PW91 gives the Sn3Bi2 (0001) surface (space group P-3m1) (21.0 Å film) (remark: doubtful: it includes the strain energy of another functional's geometry) a surface energy of 0.23 J/m². GLLB-SC predicts that Mg3Se2S (space group Cmc21) has a hole mass (harmonic mean over directions) of 0.761 m_e. DFT-PBEsol predicts that a Sc substitutional on Zr in ZrNi4Zn (space group F-43m) (1 in 4) has a substitution energy of 0.07 eV. DFT-r2SCAN gives the (11-20) surface of RbCd4As3 (space group R-3m) (4.5 Å film) an ionization potential of 4.18 eV. DFT-PBE gives a neutral N vacancy (site 1 of 2) in Si4N4SO (space group Cm) (30-atom cell) a mean outward shift of the defect site's first shell of neighbours of -0.076 Å and a largest shift of a host atom of 0.318 Å. RPBE predicts that the Li2FCl (11-20) surface (space group P3m1) (10.7 Å film) has an electron affinity of 1.59 eV. DFT-r2SCAN predicts that a Mn substitutional on vanadium (6-fold site) in V2AlO4 (space group Imma) (1 in 8) has a density of states within about 0.4 eV of the Fermi level of 0.261 states/eV per atom, a spin polarisation near the Fermi level of 99.74 %, a net spin moment of the cell of 22 μB and a largest spin moment on one atom of 4.434 μB. DFT-PBE predicts that neutral antisite As on the Nb sublattice in NbAs2 (space group C2/m) (36-atom cell, As-rich) (remark: doubtful) has a formation energy of 2.24 eV. DFT-PBE predicts that the ordered CdS0.2Te0.8 (11-20) surface (space group R3m) (8.9 Å film) has an electron affinity of 3.42 eV. DFT (LDA) gives the B3N2As (100) surface (space group C2/m) (16.2 Å film) a work function of 5.01 eV. SevenNet-0 (machine-learned potential) predicts that AgTcO4 (space group I41/a) has a formation energy of -1.10 eV per atom. HSEsol predicts that an isolated sheet of GeBiSbTe4 (space group R3m) (1 layer) (remark: doubtful) has an electron affinity of 4.25 eV.